{"compound": "amorphous Zn42In41Ge17 oxide", "method": "r2SCAN with HSE06's shift", "remark": "a learned potential made the glass", "refractive index at 633 nm": 2.029}
{"compound": "In-Mg-O glass (cation ratio In:Mg = 82:18)", "method": "r2SCAN with HSE06's shift", "remark": "a learned potential made the glass", "refractive index at 633 nm": 2.092}
{"compound": "silicon lanthanum boron oxide glass (Si0.65La0.21B0.14O1.825)", "method": "r2SCAN+rVV10", "remark": "a learned potential made the glass", "dens. [g/cm3]": 3.294, "Young's modulus (Y) [GPa]": 64.4, "average number of nearest neighbors per cation": 4.46, "average distance between bonded atoms [Å]": 1.886, "formation energy per atom [eV atom⁻¹]": -3.08}
{"compound": "Si37.8Ca4.2O14.5N43.5 glass", "method": "r2SCAN+rVV10", "remark": "a learned potential made the glass", "dens. [g/cm3]": 2.955, "Young's modulus (Y) [GPa]": 197, "average number of nearest neighbors per cation": 4.24, "average distance between bonded atoms [Å]": 1.840, "formation energy per atom [eV atom⁻¹]": -1.55}
{"compound": "Si36.6O43.7N19.7 glass", "method": "r2SCAN meta-GGA", "remark": "a learned potential made the glass", "formation energy per atom [eV atom⁻¹]": -2.226}
{"compound": "Sn-Al-O glass (cation ratio Sn:Al = 78:22)", "method": "r2SCAN meta-GGA", "remark": "a learned potential made the glass", "ε(0)": 14.9}
{"compound": "La26.3Si6.6Hf5.8O55.8N5.5 glass", "method": "r2SCAN+rVV10", "remark": "a learned potential made the glass", "dens. [g/cm3]": 6.227, "Young's modulus (Y) [GPa]": 86.6, "average number of nearest neighbors per cation": 6.10, "average distance between bonded atoms [Å]": 2.342, "formation energy per atom [eV atom⁻¹]": -3.43}
{"compound": "Zr22.2Sr16.5Sc2.5O47N11.8 glass", "method": "r2SCAN meta-GGA", "remark": "a learned potential made the glass", "ε(0)": 18.3}
{"compound": "Ti-Ga-O glass (cation ratio Ti:Ga = 78:22)", "method": "r2SCAN+rVV10", "remark": "a learned potential made the glass", "dens. [g/cm3]": 4.063, "Young's modulus (Y) [GPa]": 114, "average number of nearest neighbors per cation": 5.32, "average distance between bonded atoms [Å]": 1.926, "formation energy per atom [eV atom⁻¹]": -3.03}
{"compound": "tin aluminum indium oxide glass (Sn0.57Al0.35In0.08O1.785)", "method": "r2SCAN meta-GGA", "remark": "a learned potential made the glass", "ε(0)": 12.6}
{"compound": "Y15.5Al11.6La11.6Sr4.3O45.5N11.4 glass", "method": "r2SCAN+rVV10", "remark": "a learned potential made the glass", "dens. [g/cm3]": 4.908, "Young's modulus (Y) [GPa]": 90.2, "average number of nearest neighbors per cation": 5.43, "average distance between bonded atoms [Å]": 2.290, "formation energy per atom [eV atom⁻¹]": -3.10}
{"compound": "Zr23.2Mg20.6O34.9N21.4 glass", "method": "r2SCAN+rVV10", "remark": "a learned potential made the glass", "dens. [g/cm3]": 4.570, "Young's modulus (Y) [GPa]": 147, "average number of nearest neighbors per cation": 5.26, "average distance between bonded atoms [Å]": 2.115, "formation energy per atom [eV atom⁻¹]": -2.56}
{"compound": "Hf16.3Sc10.9Al8.5Zr3.1O47.7N13.5 glass", "method": "r2SCAN+rVV10", "remark": "a learned potential made the glass", "dens. [g/cm3]": 6.731, "Young's modulus (Y) [GPa]": 161, "average number of nearest neighbors per cation": 5.74, "average distance between bonded atoms [Å]": 2.078, "formation energy per atom [eV atom⁻¹]": -3.17}
{"compound": "zirconium niobium tantalum oxide glass (Zr0.71Nb0.19Ta0.1O2.145)", "method": "r2SCAN meta-GGA", "remark": "a learned potential made the glass", "ε(0)": 23.5}
{"compound": "hafnium titanium aluminum oxide glass (Hf0.7Ti0.17Al0.13O1.935)", "method": "r2SCAN+rVV10", "remark": "a learned potential made the glass", "dens. [g/cm3]": 8.196, "Young's modulus (Y) [GPa]": 152, "average number of nearest neighbors per cation": 6.25, "average distance between bonded atoms [Å]": 2.062, "formation energy per atom [eV atom⁻¹]": -3.60}
{"compound": "silicon yttrium oxide glass (Si0.58Y0.42O1.79)", "method": "r2SCAN meta-GGA", "remark": "a learned potential made the glass", "calculated gap with tail states [eV]": 4.72}
{"compound": "Se-Sb-S-Te glass (31 at.% Sb, 6 at.% S and 6 at.% Te, balance Se)", "method": "r2SCAN+rVV10", "remark": "a learned potential made the glass", "dens. [g/cm3]": 5.027, "Young's modulus (Y) [GPa]": 19.8, "average distance between bonded atoms [Å]": 2.615, "formation energy per atom [eV atom⁻¹]": -0.115}
{"compound": "Si32.5Al6.6O32.9N28 glass", "method": "r2SCAN+rVV10", "remark": "a learned potential made the glass", "dens. [g/cm3]": 2.727, "Young's modulus (Y) [GPa]": 159, "average number of nearest neighbors per cation": 4.04, "average distance between bonded atoms [Å]": 1.709, "formation energy per atom [eV atom⁻¹]": -2.02}
{"compound": "hafnium aluminum barium oxide glass (Hf0.55Al0.26Ba0.19O1.68)", "method": "r2SCAN meta-GGA", "remark": "a learned potential made the glass", "ε(0)": 15.3}
{"compound": "SiB0.316C0.439 glass (mass density 2.584 g cm⁻³)", "method": "r2SCAN+rVV10", "remark": "a learned potential made the glass", "Young's modulus (Y) [GPa]": 185, "average distance between bonded atoms [Å]": 2.033, "formation energy per atom [eV atom⁻¹]": 0.272, "scalar pressure [GPa]": -2.2}
{"compound": "Te-As-Ge glass (34 at.% As and 27 at.% Ge, balance Te)", "method": "r2SCAN with HSE06's shift", "remark": "a learned potential made the glass; this method failed a lab check: Tauc gap, between like materials", "calculated Tauc bandgap Eg [eV]": 0.727}
{"compound": "tantalum bismuth oxide glass (Ta0.59Bi0.41O2.09)", "method": "r2SCAN with HSE06's shift", "remark": "a learned potential made the glass", "calculated Tauc bandgap Eg [eV]": 4.00, "refractive index at 633 nm": 2.276}
{"compound": "Hf29.7Al6.5Sr1.9O44N18 glass", "method": "r2SCAN+rVV10", "remark": "a learned potential made the glass", "dens. [g/cm3]": 8.722, "Young's modulus (Y) [GPa]": 148, "average number of nearest neighbors per cation": 5.89, "average distance between bonded atoms [Å]": 2.124, "formation energy per atom [eV atom⁻¹]": -3.01}
{"compound": "amorphous Ge31Ga28Se41", "method": "r2SCAN meta-GGA", "remark": "a learned potential made the glass", "ε(0)": 15.9}
{"compound": "Hf30.4Mg7.8Al2.9O30.6N28.3 glass", "method": "r2SCAN meta-GGA", "remark": "a learned potential made the glass", "ε(0)": 20.9}
{"compound": "amorphous Ge29Si24Sb16Te31", "method": "r2SCAN with HSE06's shift", "remark": "a learned potential made the glass; this method failed a lab check: Tauc gap, between like materials", "calculated Tauc bandgap Eg [eV]": 0.457}
{"compound": "Si0.455C0.545:H glass (23 at.% H, mass density 2.383 g cm⁻³)", "method": "r2SCAN meta-GGA", "remark": "a learned potential made the glass", "ε(0)": 8.77}
{"compound": "bismuth silicon titanium oxide glass (Bi0.67Si0.28Ti0.05O1.665)", "method": "r2SCAN+rVV10", "remark": "a learned potential made the glass", "dens. [g/cm3]": 6.915, "Young's modulus (Y) [GPa]": 52.4, "average number of nearest neighbors per cation": 4.96, "average distance between bonded atoms [Å]": 2.132, "formation energy per atom [eV atom⁻¹]": -1.96}
{"compound": "amorphous Ni61Ta25Si14", "method": "r2SCAN meta-GGA", "remark": "a learned potential made the glass", "dens. [g/cm3]": 11.25, "CN_avg": 12.2, "average distance between bonded atoms [Å]": 2.603, "formation energy per atom [eV atom⁻¹]": -0.292}
{"compound": "amorphous Nb55Hf45 oxide", "method": "r2SCAN+rVV10", "remark": "a learned potential made the glass", "dens. [g/cm3]": 6.228, "Young's modulus (Y) [GPa]": 95.8, "average number of nearest neighbors per cation": 5.98, "average distance between bonded atoms [Å]": 2.039, "formation energy per atom [eV atom⁻¹]": -3.20}
{"compound": "amorphous As27Ge18Si13Se34.9Te7.1", "method": "r2SCAN+D3", "remark": "a learned potential made the glass", "calculated Eg excluding tail states [eV]": 1.46}
{"compound": "amorphous Hf51Zr29Lu12Ti8 oxide", "method": "r2SCAN meta-GGA", "remark": "a learned potential made the glass", "ε(0)": 19.8}